At the r2SCAN+rVV10 level, Ca2Zn2P2Te in R-3m shows a calculated electronic band gap of 0.97 eV.
According to r2SCAN+D4, triclinic N2H8S2O5 in P1 (NSP calculation) has a calculated electronic band gap of 4.19 eV.